Computed values

InGaZnO4 (amorphous, quench rate = 3 K/ps), Ga atom (bonded to 4 O at 1.80 to 1.89 Å), pristine, quenched model 1; r2SCAN with semicore states (remark: such values missed their lab check; a learned potential made the glass); NQCC C_Q for Ga-71: -28.8 MHz